Simulation summary

A Bi-on-As substitution (Bi_As) (next to 6 Nb) in AsCNbTa (P6̄m2) (1-in-8 replacement) was studied in GGA-PBEsol, where its substitution energy E_sub equals 2.3 eV.
A Br-on-N substitution (Br_N) in zinc-blende gallium mononitride (1-in-16 replacement) was studied in r2SCAN+D4, where its substitution energy E_sub equals 5.8 eV.